{"compound": "the gas-phase ion-pair formation e⁻ + SnH2(NHMe2) → SnH(NHMe2)⁺ + H⁻ + e⁻", "method": "ωB97M-V//ωB97X-D3(BJ)", "remark": "not checked against measurements", "thermochemical onset at 0 K [eV]": 7.91}
{"compound": "gas-phase dissociative electron attachment e⁻ + ZnCl(hfac) → ZnCl + hfac⁻", "system": "hfac: hexafluoroacetylacetonato", "method": "B2GP-PLYP-D3(BJ)//ωB97X-D3(BJ)", "remark": "not checked against measurements", "thermochemical onset at 0 K [eV]": 0.26}
{"compound": "gas-phase dissociative ionization e⁻ + tBuNHNH2 → CH3C(CH2)(CH3)NHNH2 + H⁺ + 2 e⁻", "system": "parent molecule: tert-butylhydrazine", "method": "r2SCAN-D4//ωB97X-D3(BJ)", "thermochemical onset at 0 K [eV]": 17.68}
{"compound": "F atom elimination from Ta(SiH₃)F₄ upon gas-phase electron capture to leave the Ta(SiH₃)F₃⁻ anion", "method": "r2SCAN-D4//ωB97X-D3(BJ)", "remark": "not checked against measurements", "thermochemical onset at 0 K [eV]": 4.82}
{"compound": "gas-phase dissociative electron attachment e⁻ + BCl(NMe2) → BCl⁻ + NMe2", "method": "B2GP-PLYP-D3(BJ)//ωB97X-D3(BJ)", "remark": "not checked against measurements", "thermochemical onset at 0 K [eV]": 3.85}
{"compound": "the gas-phase ion-pair formation e⁻ + Ir(O2CH)2 → Ir(O2CH)⁺ + O2CH⁻ + e⁻", "method": "r2SCAN-D4//ωB97X-D3(BJ)", "remark": "not checked against measurements", "thermochemical onset at 0 K [eV]": 9.81}
{"compound": "dissociative electron capture by gaseous CoH(CO)₃ to give Co(CO)₃ + H⁻", "method": "B2GP-PLYP-D3(BJ)//ωB97X-D3(BJ)", "remark": "not checked against measurements; the double hybrid and the other functionals disagree; spin-contaminated", "thermochemical onset at 0 K [eV]": 2.97}
{"compound": "the gas-phase dissociative electron attachment e⁻ + HfH(vinyl)3 → HfH(vinyl)2⁻ (rearranged) + C2H3", "method": "CCSD(T)//ωB97X-D3(BJ)", "remark": "not checked against measurements", "thermochemical onset at 0 K [eV]": 2.99}